Calculated properties

Calculations on CdZn2O3 (P3m1) with PBE yield a lattice constant a of 3.357 Å and a lattice constant c of 8.415 Å.

With PBEsol, we obtain for Si substituting for As (site 2 of 2) in NiAs (Cm) (1 in 18) a lattice constant a of 6.203 Å, a lattice constant b of 10.68 Å, a lattice constant c of 4.983 Å, a mean distance from the doped site to its 6 nearest neighbours of 2.320 Å and a change in volume per atom of -0.665 %.

Calculations on CdGeO3 (cadmium metagermanate) (No. 167) with r2SCAN yield a lattice constant a of 5.274 Å and a lattice constant c of 12.92 Å.

Calculations on ordered HgS0.5Te0.5 (No. 186) with r2SCAN yield a lattice constant a of 4.425 Å and a lattice constant c of 14.53 Å.

Calculations on HfSi5N8 (No. 82) with PBEsol yield a lattice constant a of 6.673 Å and a lattice constant c of 6.585 Å.

Calculations on CeCu2SiGe (No. 107) with PBEsol yield a lattice constant a of 4.068 Å, a lattice constant c of 9.839 Å, a density of 7.503 g/cm³, a mean distance to the nearest neighbour of 2.516 Å and a shortest distance between two atoms of 2.356 Å.

Calculations on As substituting for Sn (AsSn) (site 2 of 7) in Ge5Sn7 (No. 8) (dopant: As, 7.14%) with PBEsol yield a lattice constant a of 22.62 Å, a lattice constant b of 4.356 Å, a lattice constant c of 7.135 Å, a mean distance from the doped site to its 4 nearest neighbours of 2.634 Å and a change in volume per atom of -1.030 %.

With r2SCAN, we obtain for Cu substituting for Pd (CuPd) in Ba2Pd4BiAs3 (barium palladium bismuth arsenide) (No. 107) (dopant: Cu, 12.5%) a lattice constant a of 6.212 Å, a lattice constant c of 12.26 Å, a mean distance from the doped site to its 4 nearest neighbours of 2.563 Å and a change in volume per atom of -0.659 %.

Calculations on B2 potassium chloride (No. 221) with r2SCAN yield a lattice constant a of 3.769 Å.

Calculations on W substituting for Ti (WTi) in TiCoPt2Al2 intermetallic (No. 38) (sublattice concentration 1/6) with PBE yield a lattice constant a of 3.975 Å, a lattice constant b of 3.878 Å, a lattice constant c of 11.14 Å, a mean distance from the doped site to its 12 nearest neighbours of 2.760 Å and a change in volume per atom of 0.134 %.

With r2SCAN, we obtain for Al substituting for Pb (AlPb) (site 2 of 2) in Pb3SSe2 (No. 12) (sublattice concentration 1/15) a lattice constant a of 7.539 Å, a lattice constant b of 12.87 Å, a lattice constant c of 4.296 Å, a mean distance from the doped site to its 6 nearest neighbours of 2.600 Å and a change in volume per atom of -1.500 %.

With rev-vdW-DF2, we obtain for P substituting for S (PS) in PdSeS (No. 29) (dopant: P, 25%) a lattice constant a of 6.075 Å, a lattice constant b of 6.042 Å, a lattice constant c of 6.061 Å, a mean distance from the doped site to its 3 nearest neighbours of 2.378 Å and a change in volume per atom of -8.257 %.

Calculations on Ga substituting for Si (GaSi) (10-fold site) in Zr2TiNiSi4 (zirconium titanium nickel silicide) (No. 6) (dopant: Ga, 12.5%) with PBEsol yield a lattice constant a of 5.093 Å, a lattice constant b of 3.722 Å, a lattice constant c of 6.765 Å, a mean distance from the doped site to its 10 nearest neighbours of 2.647 Å and a change in volume per atom of 1.054 %.

With PBE, we obtain for ordered CdSe0.5Te0.5 (No. 8) a lattice constant a of 15.03 Å, a lattice constant b of 4.539 Å, a lattice constant c of 12.79 Å and a β of the conventional cell of 115.2 °.

With PBEsol, we obtain for N substituting for O in ilmenite CdTiO3 (R-3) (8.33% N) a lattice constant a of 5.250 Å, a lattice constant c of 14.91 Å, a mean distance from the doped site to its nearest neighbour of 1.979 Å and a change in volume per atom of 0.813 %.

With PBE, we obtain for Cs2ScInF6 (cesium scandium indium fluoride) (No. 225) a lattice constant a of 9.462 Å, a density of 4.231 g/cm³, a mean distance to the nearest neighbour of 2.370 Å and a mean distance from Cs to its 12 nearest neighbours of 3.361 Å.

With PBE, we obtain for F substituting for O (next to 5 Li and 1 Mo) in Li6GeMoO8 (P2) (12.5% F) a lattice constant a of 5.121 Å, a lattice constant b of 5.976 Å, a lattice constant c of 5.127 Å, a mean distance from the doped site to its 6 nearest neighbours of 2.138 Å and a change in volume per atom of 0.998 %.

Calculations on Ca substituting for La (CaLa) in NaLaScNbO6 (No. 12) (sublattice concentration 1/4) with PBEsol (remark: doubtful: the cells may differ in a second way, such as a distortion that only some of them made, so their differences needn't come from the stated change) yield a lattice constant a of 7.887 Å, a lattice constant b of 7.943 Å, a lattice constant c of 8.001 Å, a mean distance from the doped site to its 8 nearest neighbours of 2.668 Å and a change in volume per atom of -0.529 %.

With PBE, we obtain for BaZrO3 (barium zirconate) (No. 140) a lattice constant a of 5.983 Å and a lattice constant c of 8.464 Å.

Calculations on Cd2AsI (No. 160) with PBEsol yield a lattice constant a of 4.480 Å and a lattice constant c of 22.55 Å.

With PBE+D3(BJ), we obtain for Se substituting for S (SeS) (next to 3 W) in ordered W0.5Mo0.5S2 (No. 187) (sublattice concentration 1/16) a lattice constant a of 3.158 Å, a lattice constant c of 12.15 Å, a mean distance from the doped site to its 3 nearest neighbours of 2.528 Å and a change in volume per atom of 0.922 %.

With r2SCAN, we obtain for Pb substituting for Ge (PbGe) (next to 6 Co and 3 Ti) in Ti3Co3Ge2Si (No. 143) (sublattice concentration 1/6) a lattice constant a of 6.083 Å, a lattice constant c of 3.839 Å, a mean distance from the doped site to its 9 nearest neighbours of 2.683 Å and a change in volume per atom of 3.294 %.

With PBEsol, we obtain for TiVSi4 (titanium vanadium silicide) (No. 38) a lattice constant a of 3.550 Å, a lattice constant b of 3.453 Å, a lattice constant c of 13.01 Å, a density of 4.397 g/cm³, a mean distance to the nearest neighbour of 2.467 Å and a shortest distance between two atoms of 2.388 Å.

With rVV10, we obtain for Re substituting for Ta (ReTa) in Hf3TaSe7Te (No. 156) (sublattice concentration 1/4) a lattice constant a of 3.741 Å, a lattice constant c of 25.27 Å, a mean distance from the doped site to its 6 nearest neighbours of 2.669 Å and a change in volume per atom of -0.270 %.